Computed values

With transition-state theory on PBEsol, we obtain for a single Hf adatom at a close-packed step on vicinal Au(100) (remark: the same calculation in r2SCAN+rVV10 missed its lab check on barriers; the adatom is metastable, as it's lower once it enters or rearranges the surface; the prefactor is assumed, and may be tenfold off) a rate per path of hopping along the step's foot (25 °C) of 28000 s⁻¹, a rate per path of hopping along the step's foot (100 °C) of 1.7e+06 s⁻¹, a rate per path of hopping along the step's foot (250 °C) of 1.9e+08 s⁻¹ and a rate per path of hopping along the step's foot (400 °C) of 2.8e+09 s⁻¹. Calculations on an isolated Ag atom adsorbed at the B-type ledge of Pd(111) (triangular microfacet geometry) with transition-state theory on r2SCAN+rVV10 with PBEsol's prefactor (remark: this method missed its lab check on barriers; the slab's magnetism may be an artefact) yield a rate per path of hopping along the step's foot (25 °C) of 830000 s⁻¹, a rate per path of hopping along the step's foot (100 °C) of 1.6e+07 s⁻¹, a rate per path of hopping along the step's foot (250 °C) of 4.4e+08 s⁻¹ and a rate per path of hopping along the step's foot (400 °C) of 2.8e+09 s⁻¹.